Calculated properties

Calculations on ZrHfCSe (space group R3m) (in the unit cell of HfZrCS) with WC yield a DOS within ~0.2 eV of E$_{F}$ of 0.097 states/eV per atom. Calculations on TaNiAl2 (space group P4/mmm) with HISS yield a DOS within ~0.2 eV of E$_{F}$ of 0.291 states/eV per atom, an average Fermi velocity of 6.114 10⁵ m/s, a VRH shear modulus G of 98.64 GPa, an E$_{VRH}$ of 249.6 GPa, an elastic stiffness constant C$_{11}$ of 336.1 GPa and an elastic stiffness constant C$_{12}$ of 83.03 GPa. With LDA+SOC, we obtain for MgZn$_{2}$Rh$_{4}$Ti (space group P4/mmm) (in the unit cell of TiRh$_{4}$Zn$_{2}$Al) a DOS within ~0.2 eV of E$_{F}$ of 0.380 states/eV per atom. With r2SCAN+rVV10, we obtain for InPt$_{2}$Ti (space group Fm$\bar{3}$m) (in the unit cell of TiNi$_{2}$In) a DOS within ~0.2 eV of E$_{F}$ of 0.664 states/eV per atom and an average Fermi velocity of 4.352 10⁵ m/s. Calculations on Cu$_{2}$NiPt (space group I$\bar{4}$m2) with r2SCAN meta-GGA yield a DOS within ~0.2 eV of E$_{F}$ of 1.049 states/eV per atom, a Drude ħω_p (rms average over x, y and z) of 3.947 eV, an ω$_{p}$ (basal plane) of 4.123 eV, an intraband plasma energy for polarisation parallel to the c axis of 3.570 eV, a ρ$_{0λ}$ averaged over transport directions of 13.19 10⁻¹⁶ Ω m² and an in-plane ρ$_{0}$ × λ (⊥ c) of 13.05 10⁻¹⁶ Ω m². Calculations on ZnPd$_{4}$La (space group Cmmm) with DFT-LDA yield a DOS within ~0.2 eV of E$_{F}$ of 0.388 states/eV per atom. With DFT (PBEsol), we obtain for Pt$_{2}$Mo (space group Immm) (-0.8% equibiaxial strain in (100)) a DOS within ~0.2 eV of E$_{F}$ of 0.606 states/eV per atom, an average Fermi velocity of 5.352 10⁵ m/s, a strain energy E$_{s}$ of 3.494 meV per atom and an average of the two in-plane principal stresses (tension taken as positive) of -4.806 GPa. With DFT (PBEsol), we obtain for CrFeCoGe (space group F-43m) (remark: doubtful) a DOS within ~0.2 eV of E$_{F}$ of 1.146 states/eV per atom, an average Fermi velocity of 1.458 10⁵ m/s, a degree of spin polarisation around E$_{F}$ of 5.09 %, a VRH shear modulus G of 86.91 GPa, an E$_{VRH}$ of 228.7 GPa and an elastic stiffness constant C$_{11}$ of 277.7 GPa. With SCAN, we obtain for SrCaIr4Ge4 (space group Cmmm) (+1.5% biaxial strain in the (001) plane) a DOS within ~0.2 eV of E$_{F}$ of 0.246 states/eV per atom, a strain energy E$_{s}$ of 6.190 meV per atom and an average of the two in-plane principal stresses (tension taken as positive) of 3.589 GPa. With DFT-LDA, we obtain for CuPt$_{2}$Ta (space group I4/mmm) a DOS within ~0.2 eV of E$_{F}$ of 0.377 states/eV per atom and an average Fermi velocity of 3.378 10⁵ m/s. With r2SCAN meta-GGA, we obtain for PdCo$_{2}$Pt (space group P4mm) (in the unit cell of FeCo$_{2}$Pd) (remark: doubtful: it relaxed to a cell whose proportions differ from the given one's by over 8%) a DOS within ~0.2 eV of E$_{F}$ of 0.804 states/eV per atom, an average Fermi velocity of 3.783 10⁵ m/s, a degree of spin polarisation around E$_{F}$ of -66.71 % and a largest local spin magnetic moment μ$_{spin}$ of 2.121 μB. With AM05+SOC, we obtain for WHfS4 (space group P-6m2) a DOS within ~0.2 eV of E$_{F}$ of 0.226 states/eV per atom. With LDA+SOC, we obtain for Ga (space group Cmcm) (pressure: 3 GPa) a DOS within ~0.2 eV of E$_{F}$ of 0.363 states/eV per atom and an average Fermi velocity of 14.77 10⁵ m/s. Calculations on SrNd$_{3}$N (space group Pm$\bar{3}$m) with HSE06 hybrid DFT yield a DOS within ~0.2 eV of E$_{F}$ of 0.672 states/eV per atom, a degree of spin polarisation around E$_{F}$ of 3.74 % and a largest local spin magnetic moment μ$_{spin}$ of 3.144 μB. With r2SCAN-L, we obtain for AuCoSr$_{2}$P (space group P4/mmm) a DOS within ~0.2 eV of E$_{F}$ of 0.526 states/eV per atom. With DFT (PBEsol), we obtain for BaSr3Co2Pd2N2 (space group Fmmm) (+1% biaxial strain in the (010) plane) a DOS within ~0.2 eV of E$_{F}$ of 0.440 states/eV per atom, a strain energy E$_{s}$ of 2.612 meV per atom and an average of the two in-plane principal stresses (tension taken as positive) of 2.020 GPa.